DFT results

formula	space group	functional	average volume per atom [Å³ per atom]
Al1 Cu1 S1 Te1	I2<sub>1</sub>2<sub>1</sub>2<sub>1</sub>, no. 24	DFT-r2SCAN	22.6
Ag3 Se4 V1	P-43m, no. 215	DFT-PBEsol	27.5